| Crystal | Space group | Functional | Remark | Result |
|---|---|---|---|---|
| Ta$_{3}$Ni$_{5}$Sb$_{5}$ | C2 | r²SCAN shifted to the HSE06 gap | - | long-wavelength limit of the optical refractive index n$_{∞}$ 4.27; high-frequency dielectric constant 18.2; index of refraction at 589 nm 5.09; long-wavelength birefringence 0.048; optical birefringence at 589 nm 0.340; absorption threshold for vertical transitions at α = 1 μm⁻¹ 1.24 eV |
| Li$_{4}$MnFe$_{3}$O$_{8}$ | C2/m | r²SCAN+U | Some of its fitted couplings may be false, so none of these values can be relied on | ⟨μ$_{spin}$(Mn)⟩ including induced moments 4 μB |
| Hf2Pd3 | C2/m | DFT-r2SCAN | - | worst-axis ρ$_{0λ}$ 22.3 ×10⁻¹⁶ Ω m² |
| Ir$_{5}$ZnAl$_{4}$ | P4/mmm | DFT-r2SCAN | - | elastic stiffness C11 425 GPa; elastic stiffness C12 160 GPa; elastic stiffness C13 163 GPa; elastic stiffness C33 410 GPa; elastic stiffness C44 141 GPa; elastic stiffness C66 143 GPa |